First-principles data

Pt at the Σ13 (510) symmetric tilt grain boundary about [001] in bcc Mo, one solute atom per 0.76 nm² | PBEsol (remark: the same calculation in r2SCAN missed its lab check) | segregation energy from a substitutional site in bulk Mo (negative if bound) (most stable site) -0.99 eV
calcium segregated at the Mo(001)∥TiN(001) coincidence interface, one solute atom per 0.79 nm², matched at 8:9 surface cells, rotated by 45°, TiN strained by -0.7% and -0.7% | RPBE (remark: not checked against measurements; an idealized interface, with no sites tried inside the TiN) | segregation energy from a substitutional site in bulk Mo (negative if bound) (most stable site) -2.38 eV